Computed values

With r²SCAN, we obtain for Ga substituting for Si in Y2AlSi2 in C2/m (1 in 14) a substitution energy E_sub of 0.36 eV.

With PET-OMat-S (machine-learned potential), we obtain for Li substituting for Cd in Cd2Al5 in I4/mmm (1 in 10) a substitution energy E_sub of -0.92 eV.

With PBE+D3(BJ), we obtain for Ga substituting for Ge in GeSi4C5 in P3m1 (1 in 4) (remark: doubtful: it includes the strain energy of another functional's geometry) a substitution energy E_sub of 0.97 eV.

Calculations on substitutional phosphorus on the nitrogen site (site 2 of 6) in In₃GaAl₂N₆ in P1 (1/12 substitution) with r²SCAN yield a substitution energy E_sub of 2.58 eV.

Calculations on Zn substituting for Ga (site 2 of 2) in InGa2Al3P6 in Pm (1 in 4) with PET-OMAD-S (machine-learned potential) yield a substitution energy E_sub of 0.85 eV.

Calculations on substitutional rhenium on the tungsten site (site 2 of 2) in WMoSi₄ in P2 (1/6 substitution) with GGA-PBE (remark: doubtful: it includes the strain energy of another functional's geometry) yield a substitution energy E_sub of 0.61 eV.

Calculations on substitutional germanium on the arsenic site (next to 2 Al and 2 Ga) in AlGaAs₂ in I4̄m2 (1/16 substitution) with GGA-PBE (remark: doubtful: it includes the strain energy of another functional's geometry) yield a substitution energy E_sub of 1.48 eV.

Calculations on substitutional tantalum on the titanium site in TiPtSe₄ in P3̄m1 (1/4 substitution) with PET-MAD-S 1.6 (machine-learned potential) (remark: doubtful: it includes the strain energy of another functional's geometry) yield a substitution energy E_sub of 1.15 eV.

Calculations on substitutional antimony on the selenium site in Mg₄P₂Se in P4/mmm (1/4 substitution) with r²SCAN yield a substitution energy E_sub of 3.21 eV.

Calculations on substitutional iodine on the tellurium site in Mg₂TeSe in P4̄m2 (1/8 substitution) with PET-OMat-S+D3(BJ) (machine-learned potential) yield a substitution energy E_sub of 0.31 eV.

With r²SCAN+D3(BJ), we obtain for substitutional lead on the bismuth site (site 1 of 3) in Bi₃SbSe₃Te₃ in P1 (1/9 substitution) (remark: doubtful) a substitution energy E_sub of 0.03 eV.

Calculations on substitutional copper on the nickel site in rammelsbergite (nickel diarsenide) in Pnnm (1/8 substitution) with LAK (remark: doubtful: it includes the strain energy of another functional's geometry) yield a substitution energy E_sub of 1.12 eV.

With vdW-DF-cx, we obtain for Cd substituting for Ga (site 1 of 3) in InGa3N4 in P3m1 (1 in 12) (remark: doubtful: it includes the strain energy of another functional's geometry) a substitution energy E_sub of 3.28 eV.

Calculations on substitutional gallium on the zinc site (4-fold site) in tetragonal dizinc titanate (1/8 substitution) with GGA-PBE yield a substitution energy E_sub of 0.20 eV.

With SevenNet-0 (machine-learned potential), we obtain for substitutional antimony on the germanium site (next to 3 Ge and 1 Si) in Ge₂Si₃ in C2/m (1/12 substitution) a substitution energy E_sub of 0.46 eV.

Calculations on substitutional erbium on the titanium site in titanium(IV) oxide in P6₂22 (1/9 substitution) with GGA-PBEsol yield a substitution energy E_sub of 2.45 eV.